{"formula": "AlGa₃IrSr", "sg": "Pmma, no. 51", "xc": "r2SCAN", "principal EFG component V_zz at the Sr site [×10²¹ V/m²]": -4.59, "strontium electric field gradient (EFG) asymmetry parameter": 0.75, "Sr quadrupolar coupling magnitude [MHz]": 33.9, "highest NQR transition frequency for Sr [MHz]": 5.38, "principal EFG component V_zz at the Al site [×10²¹ V/m²]": -7.39, "aluminum electric field gradient (EFG) asymmetry parameter": 0.15}
{"formula": "C₁₄H₁₃BrN₂OS", "sg": "P1̄, no. 2", "xc": "r2SCAN+rVV10", "principal EFG component V_zz at the O site [×10²¹ V/m²]": -16.4, "oxygen electric field gradient (EFG) asymmetry parameter": 0.05, "O quadrupolar coupling magnitude [MHz]": 10.2, "highest NQR transition frequency for O [MHz]": 3.05, "principal EFG component V_zz at the S site [×10²¹ V/m²]": 20.4, "sulfur electric field gradient (EFG) asymmetry parameter": 0.63}
{"formula": "Ga₂Hf₅Sb", "sg": "I4/mcm, no. 140", "xc": "r2SCAN", "principal EFG component V_zz at the Ga site [×10²¹ V/m²]": -4.70, "gallium electric field gradient (EFG) asymmetry parameter": 0.89, "Ga quadrupolar coupling magnitude [MHz]": 19.4, "highest NQR transition frequency for Ga [MHz]": 10.9, "principal EFG component V_zz at the Sb site [×10²¹ V/m²]": 3.40, "antimony electric field gradient (EFG) asymmetry parameter": 0.00}
{"formula": "C₁₇H₂₁N", "sg": "P1̄, no. 2", "xc": "r2SCAN+rVV10", "principal EFG component V_zz at the N site [×10²¹ V/m²]": -10.9, "nitrogen electric field gradient (EFG) asymmetry parameter": 0.03, "N quadrupolar coupling magnitude [MHz]": 5.39, "highest NQR transition frequency for N [MHz]": 4.09}
{"formula": "Bi₆CaY₅", "sg": "C2/m, no. 12", "xc": "r2SCAN+rVV10", "principal EFG component V_zz at the Ca site [×10²¹ V/m²]": 0.02}
{"formula": "Ca3YZr2N6", "sg": "C2/m", "xc": "r2SCAN", "principal EFG component V_zz at the Y site [×10²¹ V/m²]": 5.25, "yttrium electric field gradient (EFG) asymmetry parameter": 0.09, "principal EFG component V_zz at the Zr site [×10²¹ V/m²]": 1.91, "zirconium electric field gradient (EFG) asymmetry parameter": 0.12, "Zr quadrupolar coupling magnitude [MHz]": 8.11, "highest NQR transition frequency for Zr [MHz]": 2.42}
{"formula": "La₂O₂Sb₃Sr₄", "sg": "I4/mmm, no. 139", "xc": "r2SCAN+rVV10", "principal EFG component V_zz at the Sr site [×10²¹ V/m²]": 4.92, "strontium electric field gradient (EFG) asymmetry parameter": 0.94, "Sr quadrupolar coupling magnitude [MHz]": 36.3, "highest NQR transition frequency for Sr [MHz]": 5.58, "principal EFG component V_zz at the La site [×10²¹ V/m²]": -18.0, "lanthanum electric field gradient (EFG) asymmetry parameter": 0.00}
{"formula": "Ta3C2", "sg": "P-3m1", "xc": "r2SCAN", "principal EFG component V_zz at the C site [×10²¹ V/m²]": 0.42, "carbon electric field gradient (EFG) asymmetry parameter": 0.00}
{"formula": "Pd₅Pt₆Sb", "sg": "Immm, no. 71", "xc": "r2SCAN", "principal EFG component V_zz at the Sb site [×10²¹ V/m²]": -2.56, "antimony electric field gradient (EFG) asymmetry parameter": 0.18, "Sb quadrupolar coupling magnitude [MHz]": 33.6, "highest NQR transition frequency for Sb [MHz]": 10.0}
{"formula": "RbS₄Se", "sg": "P1̄, no. 2", "xc": "r2SCAN+rVV10", "principal EFG component V_zz at the Rb site [×10²¹ V/m²]": -1.93, "rubidium electric field gradient (EFG) asymmetry parameter": 0.48, "Rb quadrupolar coupling magnitude [MHz]": 6.25, "highest NQR transition frequency for Rb [MHz]": 3.24, "principal EFG component V_zz at the Se site [×10²¹ V/m²]": -60.2, "selenium electric field gradient (EFG) asymmetry parameter": 0.46}
{"formula": "C₁₆H₁₁NO₂", "sg": "P1̄, no. 2", "xc": "r2SCAN+rVV10", "principal EFG component V_zz at the N site [×10²¹ V/m²]": -7.59, "nitrogen electric field gradient (EFG) asymmetry parameter": 0.06, "N quadrupolar coupling magnitude [MHz]": 3.75, "highest NQR transition frequency for N [MHz]": 2.87}
{"formula": "Ga₃Mg₄Pd", "sg": "P4/mmm, no. 123", "xc": "r2SCAN", "principal EFG component V_zz at the Mg site [×10²¹ V/m²]": -0.39, "magnesium electric field gradient (EFG) asymmetry parameter": 0.66, "Mg quadrupolar coupling magnitude [MHz]": 1.88, "highest NQR transition frequency for Mg [MHz]": 0.528, "principal EFG component V_zz at the Pd site [×10²¹ V/m²]": 0.87, "palladium electric field gradient (EFG) asymmetry parameter": 0.00}
{"formula": "Mg₂₃Y₆", "sg": "Fm3̄m, no. 225", "xc": "r2SCAN", "principal EFG component V_zz at the Y site [×10²¹ V/m²]": 4.13, "yttrium electric field gradient (EFG) asymmetry parameter": 0.00}
{"formula": "SrCa2Pd", "sg": "Pnma", "xc": "r2SCAN", "principal EFG component V_zz at the Sr site [×10²¹ V/m²]": -4.32, "strontium electric field gradient (EFG) asymmetry parameter": 0.55, "Sr quadrupolar coupling magnitude [MHz]": 31.9, "highest NQR transition frequency for Sr [MHz]": 5.18, "principal EFG component V_zz at the Ca site [×10²¹ V/m²]": 1.84, "calcium electric field gradient (EFG) asymmetry parameter": 0.57}
{"formula": "Cr₂MnO₈V", "sg": "Cmmm, no. 65", "xc": "r2SCAN+U", "principal EFG component V_zz at the Mn site [×10²¹ V/m²]": -3.71, "manganese electric field gradient (EFG) asymmetry parameter": 0.25, "Mn quadrupolar coupling magnitude [MHz]": 29.6, "highest NQR transition frequency for Mn [MHz]": 8.78, "principal EFG component V_zz at the Cr site [×10²¹ V/m²]": 5.65, "chromium electric field gradient (EFG) asymmetry parameter": 0.79}
{"formula": "AlAu₃BaGa", "sg": "Cmcm, no. 63", "xc": "r2SCAN", "principal EFG component V_zz at the Ba site [×10²¹ V/m²]": -2.21, "barium electric field gradient (EFG) asymmetry parameter": 0.87, "Ba quadrupolar coupling magnitude [MHz]": 12.6, "highest NQR transition frequency for Ba [MHz]": 7.06, "principal EFG component V_zz at the Ga site [×10²¹ V/m²]": 4.09, "gallium electric field gradient (EFG) asymmetry parameter": 0.89}
{"formula": "AgGd₂RbS₄", "sg": "Cmcm, no. 63", "xc": "r2SCAN+rVV10", "principal EFG component V_zz at the Gd site [×10²¹ V/m²]": 4.13, "gadolinium electric field gradient (EFG) asymmetry parameter": 0.01, "Gd quadrupolar coupling magnitude [MHz]": 127, "highest NQR transition frequency for Gd [MHz]": 63.5}
{"formula": "Ag₆MgZn₁₂", "sg": "R3̄m, no. 166", "xc": "r2SCAN", "principal EFG component V_zz at the Mg site [×10²¹ V/m²]": -0.85, "magnesium electric field gradient (EFG) asymmetry parameter": 0.00, "Mg quadrupolar coupling magnitude [MHz]": 4.09, "highest NQR transition frequency for Mg [MHz]": 1.23, "principal EFG component V_zz at the Ag site [×10²¹ V/m²]": -2.99, "silver electric field gradient (EFG) asymmetry parameter": 0.47}
{"formula": "La₈SSn₃Te₄", "sg": "R3̄m, no. 166", "xc": "r2SCAN+rVV10", "principal EFG component V_zz at the Sn site [×10²¹ V/m²]": 1.32, "tin electric field gradient (EFG) asymmetry parameter": 0.18, "principal EFG component V_zz at the S site [×10²¹ V/m²]": 0.82, "sulfur electric field gradient (EFG) asymmetry parameter": 0.00, "S quadrupolar coupling magnitude [MHz]": 1.38, "highest NQR transition frequency for S [MHz]": 0.690}
{"formula": "B₂BaNbO₆", "sg": "R3̄, no. 148", "xc": "r2SCAN", "principal EFG component V_zz at the Ba site [×10²¹ V/m²]": 6.00, "barium electric field gradient (EFG) asymmetry parameter": 0.07, "Ba quadrupolar coupling magnitude [MHz]": 34.2, "highest NQR transition frequency for Ba [MHz]": 17.1, "principal EFG component V_zz at the Nb site [×10²¹ V/m²]": -14.4, "niobium electric field gradient (EFG) asymmetry parameter": 0.18}
{"formula": "BaF₂O₇Si₂Y₂", "sg": "P1̄, no. 2", "xc": "r2SCAN", "principal EFG component V_zz at the Ba site [×10²¹ V/m²]": -12.1, "barium electric field gradient (EFG) asymmetry parameter": 0.88, "Ba quadrupolar coupling magnitude [MHz]": 69.2, "highest NQR transition frequency for Ba [MHz]": 38.8}
{"formula": "BiBrSbSe", "sg": "R3̄m, no. 166", "xc": "r2SCAN+rVV10", "principal EFG component V_zz at the Bi site [×10²¹ V/m²]": 1.97, "bismuth electric field gradient (EFG) asymmetry parameter": 0.00, "Bi quadrupolar coupling magnitude [MHz]": 20.1, "highest NQR transition frequency for Bi [MHz]": 3.34, "principal EFG component V_zz at the Sb site [×10²¹ V/m²]": -11.6, "antimony electric field gradient (EFG) asymmetry parameter": 0.00}
{"formula": "AlAs₈In₇", "sg": "F4̄3m, no. 216", "xc": "r2SCAN+rVV10", "principal EFG component V_zz at the Al site [×10²¹ V/m²]": 0.00}
{"formula": "Br₉Cs₃Y₂", "sg": "R3̄c, no. 167", "xc": "r2SCAN+rVV10", "principal EFG component V_zz at the Cs site [×10²¹ V/m²]": -1.64, "cesium electric field gradient (EFG) asymmetry parameter": 0.26, "Cs quadrupolar coupling magnitude [MHz]": 0.136, "highest NQR transition frequency for Cs [MHz]": 0.029, "principal EFG component V_zz at the Y site [×10²¹ V/m²]": 2.28, "yttrium electric field gradient (EFG) asymmetry parameter": 0.00}
{"formula": "Ce₂Cs₃Te₆Tl", "sg": "C2/m, no. 12", "xc": "r2SCAN+rVV10", "principal EFG component V_zz at the Tl site [×10²¹ V/m²]": -2.96, "thallium electric field gradient (EFG) asymmetry parameter": 0.81}
{"formula": "AlZnZr₆", "sg": "P4/mmm, no. 123", "xc": "r2SCAN", "principal EFG component V_zz at the Zn site [×10²¹ V/m²]": 0.33, "zinc electric field gradient (EFG) asymmetry parameter": 0.00, "Zn quadrupolar coupling magnitude [MHz]": 0.972, "highest NQR transition frequency for Zn [MHz]": 0.292, "principal EFG component V_zz at the Al site [×10²¹ V/m²]": -0.08, "aluminum electric field gradient (EFG) asymmetry parameter": 0.00}
{"formula": "Ge₂Rh₄Zn", "sg": "P4/mmm, no. 123", "xc": "r2SCAN", "principal EFG component V_zz at the Rh site [×10²¹ V/m²]": 0.90, "rhodium electric field gradient (EFG) asymmetry parameter": 0.22, "principal EFG component V_zz at the Zn site [×10²¹ V/m²]": 0.42, "zinc electric field gradient (EFG) asymmetry parameter": 0.00, "Zn quadrupolar coupling magnitude [MHz]": 1.22, "highest NQR transition frequency for Zn [MHz]": 0.367}
{"formula": "O₈RbRhS₂", "sg": "C2/m, no. 12", "xc": "r2SCAN", "principal EFG component V_zz at the Rb site [×10²¹ V/m²]": -4.90, "rubidium electric field gradient (EFG) asymmetry parameter": 0.47, "Rb quadrupolar coupling magnitude [MHz]": 15.8, "highest NQR transition frequency for Rb [MHz]": 8.20, "principal EFG component V_zz at the Rh site [×10²¹ V/m²]": 1.65, "rhodium electric field gradient (EFG) asymmetry parameter": 0.46}
{"formula": "Ag₂Ca₂F₇Rb", "sg": "C2/m, no. 12", "xc": "r2SCAN", "principal EFG component V_zz at the Rb site [×10²¹ V/m²]": -1.82, "rubidium electric field gradient (EFG) asymmetry parameter": 0.43, "Rb quadrupolar coupling magnitude [MHz]": 5.88, "highest NQR transition frequency for Rb [MHz]": 3.03, "principal EFG component V_zz at the Ag site [×10²¹ V/m²]": -4.40, "silver electric field gradient (EFG) asymmetry parameter": 0.59}
{"formula": "N₄NbSc₃", "sg": "Cmmm, no. 65", "xc": "r2SCAN", "principal EFG component V_zz at the Nb site [×10²¹ V/m²]": 2.47, "niobium electric field gradient (EFG) asymmetry parameter": 0.18, "Nb quadrupolar coupling magnitude [MHz]": 19.1, "highest NQR transition frequency for Nb [MHz]": 3.18}
{"formula": "Cs₂O₇Sb₂Sc₂", "sg": "P3̄m1, no. 164", "xc": "r2SCAN", "principal EFG component V_zz at the Cs site [×10²¹ V/m²]": 2.79, "cesium electric field gradient (EFG) asymmetry parameter": 0.00, "Cs quadrupolar coupling magnitude [MHz]": 0.232, "highest NQR transition frequency for Cs [MHz]": 0.050, "principal EFG component V_zz at the Sc site [×10²¹ V/m²]": 0.064, "scandium electric field gradient (EFG) asymmetry parameter": 0.00}
{"formula": "AsMgO₆Sb", "sg": "P3̄1c, no. 163", "xc": "r2SCAN", "principal EFG component V_zz at the O site [×10²¹ V/m²]": -11.9, "oxygen electric field gradient (EFG) asymmetry parameter": 0.61, "O quadrupolar coupling magnitude [MHz]": 7.38, "highest NQR transition frequency for O [MHz]": 2.08}